MoSe2, sheet, +1% uniaxial strain along a shortest lattice vector, other dimensions held by GGA-PBEsol -> E_vac − E_CBM 3.85 eV
monoclinic ordered Pb3SnSe3.5Te0.5 in Pm by GGA-PBEsol -> formation energy -0.49 eV atom⁻¹